silicon, point defect Zn_Si, charge 0, spin 1, about C3v symmetry, nucleus: Si with 3 Si at 2.33 to 2.35 Å and 1 Zn at 2.45 Å, 2.45 Å from the atom with the most spin, mean of 3 alike by PBEsol on HSE06 geometries (remark: the ground state is unsure; sensitive to the k-mesh) → net spin within the atom's Voronoi cell 0.161 electrons
monoclinic hafnium dioxide (space group P2_1/c), point defect Ta_i, charge 0, spin 1/2, about C1 symmetry, nucleus: Ta with 6 O at 2.07 to 2.35 Å and 3 Hf at 2.60 to 2.83 Å, part of the defect and with the most spin by PBEsol on HSE06 geometries → net spin within the atom's Voronoi cell 0.354 electrons
β-silicon nitride (space group P6_3/m), point defect N_Si, charge +2, spin 1/2, about Cs symmetry, nucleus: Si with 4 N at 1.72 to 1.73 Å, 1.72 Å from the atom with the most spin, the higher in isotropic coupling's size of 2 such by r2SCAN on HSE06 geometries → net spin within the atom's Voronoi cell 0.004 electrons
3C-silicon carbide, O_C–V_C pair, 3C polytype, charge +1, spin 1/2, about Cs symmetry, nucleus: C with 4 Si at 1.86 to 1.91 Å, 1.88 Å from the atom with the most spin, mean of 2 alike by r2SCAN on HSE06 geometries → net spin within the atom's Voronoi cell 0.020 electrons
alpha-quartz SiO2 (space group P3221), Zr on Si's site next to interstitial H, charge 0, spin 1/2, about C1 symmetry, nucleus: Si with 4 O at 1.61 to 1.62 Å, 4.93 Å from the atom with the most spin by r2SCAN on HSE06 geometries (remark: this charge is never the stable one) → net spin within the atom's Voronoi cell 0.005 electrons
HZO (space group Pc), F_O–H_i pair, polar orthorhombic phase, Hf and Zr in alternate (001) planes, charge +1, spin 1/2, on the O site with 1 Hf and 2 Zr at a mean 2.11 Å, about C1 symmetry, nucleus: Hf with 7 O at 2.04 to 2.27 Å, 3.22 Å from the atom with the most spin by hybrid DFT (HSE06) (remark: this charge is never the stable one) → net spin within the atom's Voronoi cell 0.089 electrons, net p-electron spin within the atom's projector augmented-wave sphere 0.002 electrons, Nd↑ − Nd↓ in the atom's PAW sphere 0.070 electrons
disilicon dinitride oxide (space group Cmc2_1), point defect Cu_Si, charge -2, spin 1/2, about C1 symmetry, nucleus: Si with 1 O at 1.57 Å and 3 N at 1.74 to 1.75 Å, 3.02 Å from the atom with the most spin by PBEsol on HSE06 geometries → net spin within the atom's Voronoi cell 0.005 electrons